First-principles data

Task: estimate the DFT (r2SCAN) result for inverse perovskite Ti$_{3}$InC.
Answer: room-temperature resistivity 43.0 μΩ·cm

Q: What does HSE06+SOC give for Sr3CrN3 in P63/m?
A: The undoped Seebeck coefficient at 300 K is -6 uV/K, the undoped Seebeck coefficient at 600 K is -10 uV/K and the undoped Seebeck coefficient at 900 K is -12 uV/K.